We ran DFT-HSE06 on Si<sub>3</sub>GeSn<sub>2</sub> (I-4m2) ((001) plane strained biaxially by +3%) and found that its theoretical band gap is 0.4 eV.

We ran DD-r²SCANH on ScGaAl<sub>2</sub>N<sub>4</sub> (scandium gallium aluminum nitride) (R3m) and found that its theoretical band gap is 4.4 eV.

We ran DFT-HSE06 on CdBeZn2S4 (P3m1) (+2.25% shear strain between [1-100] and [0001]) and found that its theoretical band gap is 2.9 eV.

When the Rh-Cu compound RhCu (P4/mmm) is calculated with DFT-HSE06, the theoretical band gap is 0.0 eV.

When NbTiGe (niobium titanium germanide) (I4/mmm) (same cell size and shape as NbNiGe) is calculated with DFT-HSE06, the theoretical band gap is 0.0 eV.

When ScMoN3 (Ama2) (+1.5% biaxial strain in the (100) plane) is calculated with DFT-HSE06, the theoretical band gap is 1.7 eV.

We ran TM on Na<sub>2</sub>YKI<sub>5</sub>Br (P1) (same cell size and shape as Na<sub>2</sub>YAgI<sub>5</sub>Br) and found that its theoretical band gap is 3.5 eV.

When the Ir-Ni compound Ir<sub>4</sub>Ni (R-3m) ((0001) plane strained biaxially by -1%) is calculated with DFT-HSE06, the theoretical band gap is 0.0 eV.

We ran PBE0-1/3 on Ca3ZnO4 (Cmmm) and found that its theoretical band gap is 6.1 eV.

We ran evGW0@r²SCAN on half-Heusler TiPtGe ((110) plane strained biaxially by -3%) and found that its theoretical band gap is 1.2 eV.

We ran r²SCAN0 on CaCd3ZnTe5 (R3m) and found that its theoretical band gap is 2.7 eV.

We ran HISS+SOC on the Au-Ag-Cu compound AuAgCu (I4mm) and found that its theoretical band gap is 0.0 eV.

We ran MS-B86bl on MgCdHg<sub>2</sub>Se<sub>4</sub> (magnesium cadmium mercury selenide) (I-42m) (+1.6% strain along the [100] axis, no transverse cell relaxation) and found that its theoretical band gap is 0.4 eV.

When Cu4InSn (F-43m) is calculated with DFT-r2SCAN, the theoretical band gap is 0.0 eV.

When pyrite FeS<sub>2</sub> (Pa-3) (at 15 GPa) is calculated with DFT-HSE06, the theoretical band gap is 2.1 eV.

When KCuCl<sub>2</sub> (potassium copper chloride) (I-42d) (ε<sub>biax</sub> = +1.5% in the (001) plane, all other strains zero) is calculated with MS1, the theoretical band gap is 1.6 eV.

We ran r²SCANh+SOC on In<sub>2</sub>IClBr<sub>4</sub> (P1) and found that its theoretical band gap is 3.2 eV.

When MgCN<sub>2</sub> (R-3m) is calculated with HSE12s, the theoretical band gap is 5.2 eV.

We ran DFT-HSE06 on K2PbSe2O8 (R-3m) and found that its theoretical band gap is 5.3 eV.

We ran vdW-DF3-opt1 on K2NiF4-type Ca2SiO4 (I4/mmm) (+4.5% shear strain between [001] and [100]) and found that its theoretical band gap is 4.3 eV.

We ran DFT-HSE06 on MgZn<sub>3</sub>Se<sub>2</sub>Te<sub>2</sub> (Pm) and found that its theoretical band gap is 1.8 eV.

We ran DFT-HSE06 on Ti<sub>4</sub>AuSiN<sub>2</sub> (P-6m2) and found that its theoretical band gap is 0.0 eV.

When ordered In<sub>0.75</sub>Ga<sub>0.25</sub> (Pm-3m) is calculated with DFT-PBEsol, the theoretical band gap is 0.0 eV.

We ran r²SCANh on Cs<sub>2</sub>PdF<sub>6</sub> (cesium palladium fluoride) (P-3m1) (at 10 GPa) and found that its theoretical band gap is 3.8 eV.